compound	case	theory	remark	thermochemical threshold Eth(0 K) [eV]
gas-phase dissociative ionization e⁻ + ZnH(tBu) → Zn(tBu) + H⁺ + 2 e⁻	-	B2GP-PLYP-D3(BJ)//ωB97X-D3(BJ)	not checked against measurements	16.65
the gas-phase dissociative ionization e⁻ + Sb(SiMe3)2 → Sb(SiMe3)⁺ (rearranged) + SiMe3 + 2 e⁻	-	PBE0-D3(BJ)//ωB97X-D3(BJ)	not checked against measurements	10.08
gas-phase dissociative ionization e⁻ + Rh(EtCp)(C2H4)2 → Rh(C2H4)2⁺ + EtCp + 2 e⁻	-	ωB97M-V//ωB97X-D3(BJ)	not checked against measurements; a ground state's spin is unsure	10.31
electron ionization of gaseous LaCl3(C2H4) with neutral loss of LaCl3 to leave C2H4⁺ and 2 free electrons	-	PBE0-D3(BJ)//ωB97X-D3(BJ)	not checked against measurements	10.88
the gas-phase dissociative ionization e⁻ + Ru(CO)4(NMe3) → Ru(CO)4⁺ + NMe3 + 2 e⁻	-	PBE0-D3(BJ)//ωB97X-D3(BJ)	not checked against measurements	8.49
gas-phase dissociative electron attachment e⁻ + MgCl(OMe) → Mg(OMe) + Cl⁻	-	PBE0-D3(BJ)//ωB97X-D3(BJ)	not checked against measurements	1.13
InCl + O⁺ + 2e⁻ channel in the electron ionization of gas-phase InOCl	-	ωB97M-V//ωB97X-D3(BJ)	not checked against measurements	15.86
gas-phase dissociative ionization e⁻ + Ti(SMe)4 → Ti(SMe)3 + SMe⁺ + 2 e⁻	-	r2SCAN-D4//ωB97X-D3(BJ)	not checked against measurements	12.22
the gas-phase dissociative ionization e⁻ + B(OMe) → B⁺ + OCH3 + 2 e⁻	-	B2GP-PLYP-D3(BJ)//ωB97X-D3(BJ)	not checked against measurements	14.68
dissociative electron attachment to gas-phase CF2Cl yielding CFCl⁻ + F	-	B2GP-PLYP-D3(BJ)//ωB97X-D3(BJ)	not checked against measurements	2.91
electron ionization of gaseous W(CO)2(PH3) with neutral loss of W(CO)2 to leave PH3⁺ and 2 free electrons	-	CCSD(T)//ωB97X-D3(BJ)	not checked against measurements; some of this molecule's thresholds have a large triples correction	11.89
gas-phase ion-pair formation e⁻ + Hf(OEt)2 → Hf(OEt)⁺ + OEt⁻ + e⁻	-	CCSD(T)//ωB97X-D3(BJ)	not checked against measurements; spin-contaminated	9.68
gas-phase reaction of Ir(OAc) with a free electron to produce Ir and the OAc⁻ anion	-	ωB97M-V//ωB97X-D3(BJ)	not checked against measurements; a ground state's spin is unsure	0.04
the gas-phase ion-pair formation e⁻ + PH2(NCO) → PH2⁺ + NCO⁻ + e⁻	-	CCSD(T)//ωB97X-D3(BJ)	not checked against measurements	9.75
WCl2 + Br⁺ + 2e⁻ channel in the electron ionization of gas-phase WCl2Br	-	B2GP-PLYP-D3(BJ)//ωB97X-D3(BJ)	not checked against measurements; a ground state's spin is unsure	15.59
SiH2⁻ + PH3 channel of dissociative attachment to SiH2(PH3) in the gas phase	-	CCSD(T)//ωB97X-D3(BJ)	not checked against measurements	-0.13
the gas-phase dissociative ionization e⁻ + ZrH2Cl2 → ZrHCl2 + H⁺ + 2 e⁻	-	PBE0-D3(BJ)//ωB97X-D3(BJ)	not checked against measurements	16.51
ZrF3(OH2) + F⁺ + 2e⁻ channel in the electron ionization of gas-phase ZrF4(OH2)	-	ωB97M-V//ωB97X-D3(BJ)	not checked against measurements	24.16
gas-phase dissociative ionization e⁻ + Mo(NtBu)H2 → MoH2⁺ (rearranged) + NtBu + 2 e⁻	-	ωB97M-V//ωB97X-D3(BJ)	not checked against measurements; unsure, as CCSD(T) disagrees	11.38
the gas-phase dissociative ionization e⁻ + RhCp(py) → RhCp⁺ + pyridine + 2 e⁻	py: pyridine	B2GP-PLYP-D3(BJ)//ωB97X-D3(BJ)	not checked against measurements	8.99
electron-induced heterolytic cleavage MoOCl(OH) → MoCl(OH)⁺ + O⁻ in the gas phase	-	ωB97M-V//ωB97X-D3(BJ)	not checked against measurements	13.02
the gas-phase dissociative ionization e⁻ + CHF2O → HCOF⁺ + F + 2 e⁻	parent molecule: difluoromethoxy radical	r2SCAN-D4//ωB97X-D3(BJ)	not checked against measurements	13.37
TaCl3Br + Br⁺ + 2e⁻ channel in the electron ionization of gas-phase TaCl3Br2	-	B2GP-PLYP-D3(BJ)//ωB97X-D3(BJ)	not checked against measurements	14.77
gas-phase ion-pair formation e⁻ + SiMe2(OMe) → SiMe(OMe)⁺ + CH3⁻ + e⁻	-	PBE0-D3(BJ)//ωB97X-D3(BJ)	not checked against measurements	10.17